DFT results

Crystal	System	Method	Remark	q<sub>Bader</sub>(Zn) with the core hole (hole charge included) [e]
hydroxylated wurtzite ZnO(0001) surface with 5.6 OH per nm² in bridge sites	surface Zn atom (bonded to 3 O, and to N of the adsorbate; 1.1 Å below the adsorbate-free surface's top heavy atom) beside the adsorbed product of the step O-H* + In(NMe2)3 → O-In(NMe2)2* + HNMe2, coverage 0.92 per nm²	r2SCAN on r2SCAN+rVV10 geometries	the slab has an unscreened polarization field; the product may have lower forms; less sure, as electrons probably drifted into a level that the hole pulls down	1.79